Within PET-MAD-S 1.6 (machine-learned potential), F6 Ge1 In1 Li1 (P312) is found to have a formation energy per atom of -2.66 eV atom⁻¹.
In1 S1 Ti2 (R3m) was studied in SOGGA11, where its formation energy per atom equals -0.90 eV atom⁻¹.
Within DFT (PBEsol), Au1 Pd2 Sc1 (P4/mmm) is found to have a formation energy per atom of -0.87 eV atom⁻¹.
ordered Cd0.5Zn0.5SiSb0.5P1.5 (P1) was studied in DFT-LDA, where its formation energy per atom equals -0.14 eV atom⁻¹.